{"formula": "hydroxylated α-cristobalite SiO2(101) (single silanols, 4.9 OH/nm²)", "case": "band of the Si-O stretch of O bonded to Ge and Si (mixed with the Ge-O stretch of O bonded to Ge and Si; one mode per cell) at the reacting site after the step Ge-O-H* + HfCl4 → Ge-O-HfCl3* + HCl (earlier: GeCl4 binds at O-H and loses Cl as HCl, then H2O replaces the grafted group's Cl with OH, releasing HCl (three times)), cell area 1.6 nm²", "xc": "rev-vdW-DF2", "remark": "not checked against measurements; the product may have lower forms", "IR intensity per cell with the field normal to the surface [km/mol]": 230}